| formula | space group | functional | Fermi-level density of states [per eV per atom] |
|---|---|---|---|
| CoGd₆Te₂ | P6̄2m | r2SCAN+rVV10 | 0.80 |
| AuNiTa | C2/m | r²SCAN | 0.57 |
| SnRh₂BaAs | I4mm | r²SCAN | 0.43 |
| Mn₄MoV | C2 | r²SCAN | 0.76 |